Calculated properties

Formula & Case & Method & Si 3p character of the orbital vacated on vertical ionization [%] & Mg 3s character of the orbital vacated on vertical ionization [%] & H 1s character of the orbital vacated on vertical ionization [%] & Si 3s character of the orbital vacated on vertical ionization [%] & Hole-orbital weight outside the occupied free-atom shells (vertical ionization) [%] & rms radius of the orbital vacated by ionization without geometry relaxation [angstrom] \\
\hline
gaseous MgCp(SiH3) & name: (cyclopentadienyl)(silyl)magnesium & ωB97M-V//ωB97X-D3(BJ) & 62 & 16 & 9 & 5 & 6 & 1.7 \\